Simulation summary

According to PBE, Ni2AsSe [P-6m2] has a formation energy from the elements of -0.25 eV atom⁻¹.
At the r2SCAN level, Mn3MoO6 [R3, #146] shows an atomic volume of 11.1 Å^3/atom.
According to r2SCAN+rVV10, Cs2PbFe(CN)6 [R-3, #148] (treated as non-magnetic) has an atomic volume of 19.8 Å^3/atom.
At the HSE06 level, Ba2MgF6 [Fm-3m, #225] shows a theoretical VBM–CBM gap of 8.72 eV.